Calculations on Ca incorporated on the Al sublattice adjacent to Ca incorporated on the Al sublattice in α-alumina (R-3c, no. 167) (charge -1, spin 1/2, about C1 symmetry, nucleus: Ca with 6 O at 2.05 to 2.40 Å, part of the defect, 2.22 Å from the atom with the most spin) with PBEsol on HSE06 geometries yield a ⁴³Ca nuclear quadrupole coupling constant of -5.30 MHz and a N↑ − N↓ in the atom's Voronoi cell of -0.002 electrons.